{"formula": "Y3Mg3Rh2Al", "sg": "P-62m", "xc": "DFT-r2SCAN", "colour CIELAB (L*)": 82, "colour CIELAB (a*)": 0.00, "colour CIELAB (b*)": -1, "colour CIELAB (C*)": 1}
{"formula": "Y8Ge3SbTe4", "sg": "R-3m", "xc": "r2SCAN+rVV10", "unscreened plasma energy of free electrons [eV]": 2.71, "least unscreened plasma energy over polarisations [eV]": 2.61, "lowest plasmon [eV]": 0.71, "width of clear window above plasmon [eV]": 0.19, "sunlight absorbed by an opaque piece [%]": 63, "daylight through a 10 nm film [%]": 39}